crystal, space group, case, experiment, functional, remark, result
HfMoS4, P-6m2, "biaxial ε∥ = -1.5%, (0001) plane", -, PBE+D3(BJ), -, lattice constant a 3.274 Å; lattice constant c 12.08 Å; density 5.963 g/cm³; mean distance to the nearest neighbour 2.461 Å; shortest distance from S to its first shell of neighbours 2.427 Å; longest distance from S to its first shell of neighbours 2.495 Å
SbSI, P21/m, -0.5% uniaxial strain along [100], "unstrained SbSI (paraelectric, Pnma): optical gap = 1.95 eV (300 K, optical absorption edge)", HSE06@PBE, -, computed band gap 2.00 eV
Ti2CoCu, P4/mmm, +2% biaxial strain in the (100) plane, -, GGA-PBE, -, magnetic moment 0.10 μB per atom
NaBiS2, R-3m, -, -, SevenNet-l3i5 (machine-learned potential), without LO-TO splitting, highest zone-center phonon 234 cm⁻¹
GeSiCSn, Cm, -3% biaxial strain in the (001) plane, -, DFT-LDA, -, volume 16.8 Å³ per atom
SnSi7C8, R3m, -, -, GGA-PBE, -, hole mass (harmonic mean over directions) 0.622 m_e
LuGa3, Pm-3m, -, -, LAK, doubtful, mean Fermi velocity 8.393 10⁵ m/s
Fe4Se3Te, Pmm2, -, -, SevenNet-l3i5 (machine-learned potential), -, formation energy -0.06 eV per atom
In3AlN4, P3m1, -, -, GLLB-SC, -, computed band gap 0.99 eV
BiF3, Pnma, -, -, HSE06@PBE, -, computed band gap 6.55 eV
SnSi5Ge6, Pmm2, -, -, PBE0@PBE, "doubtful: the step to a band edge, which was taken from another method's bands, may not hold here", computed band gap 1.40 eV
Ru3PtNi3Ge4, P3m1, "biaxial ε∥ = -0.75%, (0001) plane", -, MACE-MPA-0 (machine-learned potential), -, volume 14.1 Å³ per atom
Cs2AgYCl6, Fm-3m, -, -, HSE06@PBE, -, computed band gap 5.48 eV
ScNbSi2, Pmn21, +2.4% biaxial strain in the (010) plane, -, GGA-PBEsol, -, lattice constant a 3.747 Å; lattice constant b 6.746 Å; lattice constant c 5.251 Å; density 4.855 g/cm³; mean distance to the nearest neighbour 2.549 Å; shortest distance from Si to its first shell of neighbours 2.447 Å
wurtzite CdTe, P63mc, -, "CdTe (F-43m): shear modulus = 13.9 GPa (polycrystal); CdTe (zincblende, F-43m): Young's modulus = 37 GPa", BLYP, -, shear modulus (Hill average) 12.44 GPa; Young's modulus (Hill average) 33.01 GPa; elastic constant C11 48.32 GPa; elastic constant C12 25.24 GPa; elastic constant C13 19.90 GPa
Hf2ZrNbO8, Pmm2, -2% biaxial strain in the (001) plane, -, GGA-PBE, "doubtful: the average over energy may be far from the value at the Fermi level itself, and can even change the other way", density of states within about 0.4 eV of the Fermi level 0.269 states/eV per atom
Cu2AuAl, Fm-3m, -, -, GGA-PBEsol, -, lowest optical phonon at the zone centre (negative if imaginary) 154.1 cm⁻¹
α-LiGaO2, R-3m, [0001] axis strained uniaxially by -0.5%, unstrained LiGaO2 (Pna21): band gap = 5.2 eV, WC, -, computed band gap 3.97 eV
TiWO5, Amm2, -, -, MACE-MPA-0 (machine-learned potential), -, lowest optical phonon at the zone centre (negative if imaginary) -364.6 cm⁻¹
CdZnO2, Cm, -, -, GGA-PBEsol, -, formation energy -1.21 eV per atom
β-LiAl, -, -, -, optB86b-vdW, -, volume 16.0 Å³ per atom
VWO5, I4mm, -, -, r²SCAN, doubtful, largest spin moment on one atom 0.846 μB
Ga3AlP3Sb, Pmm2, -, -, GFN1-xTB (tight binding), -, lowest optical phonon at the zone centre (negative if imaginary) 35.54 cm⁻¹
Ba2TiSnO6, P4/mmm, [001] axis strained uniaxially by -1%, -, MACE-MPA-0 (machine-learned potential), -, "energy relative to the unstrained cell 0.906 meV/atom; uniaxial stress, positive in tension -2.120 GPa"